Simulation summary

DFT-r2SCAN gives a Zn atom (neighbours O at 1.97, 2.00 and 2.01 Å; H at 1.72 Å; nearest metal Zn at 2.77 Å; 1.72 Å from the defect) at interstitial H (charge -1; as H on metal; nearest metals Zn at 1.7 Å, Zn at 1.8 Å, Ga at 3.0 Å, Ga at 3.0 Å and Zn at 3.2 Å) in amorphous InGaZnO4 (remark: such values missed their lab check; a learned potential made the glass; usually not the lowest form at this charge) a ⁶⁷Zn quadrupole coupling C_Q (eQV_zz/h) of 31.3 MHz and a η (EFG) of 0.34.